Computed values

In2AlCrS6 [C2/c] / HSE06 / calculated minimum vertical gap between the valence and conduction bands 2.31 eV
HgTiAs2O8 [C2/m] / r²SCAN / calculated minimum vertical gap between the valence and conduction bands 2.80 eV / calculated Eg (with SOC) 2.79 eV
ZnAg2CaF8 [P-1] / HSE06 / calculated minimum vertical gap between the valence and conduction bands 2.90 eV
barium cadmium tantalate [P-3m1] / HSE06 / calculated minimum vertical gap between the valence and conduction bands 5.28 eV / calculated Eg (with SOC) 4.99 eV / calculated lowest direct energy gap with spin–orbit effects 5.12 eV
BaPbMgTe3 [P21/m] / r2SCAN+rVV10 / calculated minimum vertical gap between the valence and conduction bands 2.28 eV / calculated Eg (with SOC) 1.66 eV
K2Np3O14Se2 [P-1] / r2SCAN+U / calculated minimum vertical gap between the valence and conduction bands 1.78 eV / calculated Eg (with SOC) 1.40 eV
CuFeO5P [Pnma] / HSE06 / calculated minimum vertical gap between the valence and conduction bands 3.55 eV
Sr3Fe2WO9 [C2/m] / HSE06 / calculated minimum vertical gap between the valence and conduction bands 2.80 eV / calculated Eg (with SOC) 2.78 eV
TlLi2NaBr6 [R3] / HSE06 / calculated minimum vertical gap between the valence and conduction bands 2.62 eV / calculated Eg (with SOC) 2.46 eV / calculated lowest direct energy gap with spin–orbit effects 2.48 eV
AlAgP2S6 [Fdd2] / r²SCAN / calculated minimum vertical gap between the valence and conduction bands 2.47 eV
BaSr2Po3 [P-3m1] / HSE06 / calculated minimum vertical gap between the valence and conduction bands 2.45 eV / calculated Eg (with SOC) 1.28 eV / calculated lowest direct energy gap with spin–orbit effects 1.64 eV
Mn3O5 [P-1] / HSE06 / calculated minimum vertical gap between the valence and conduction bands 0.21 eV
ordered Na0.8Li0.2Br [C2/m] / HSE06 / calculated minimum vertical gap between the valence and conduction bands 5.58 eV / calculated Eg (with SOC) 5.40 eV / calculated lowest direct energy gap with spin–orbit effects 5.40 eV
La4Ir6O19 [I23] / HSE06 / calculated minimum vertical gap between the valence and conduction bands 0.74 eV
GaKH3BP2O10 [C2/c] / HSE06 / calculated minimum vertical gap between the valence and conduction bands 7.13 eV / calculated Eg (with SOC) 7.13 eV
VNbO4 [C2/c] / r2SCAN+U / calculated minimum vertical gap between the valence and conduction bands 1.08 eV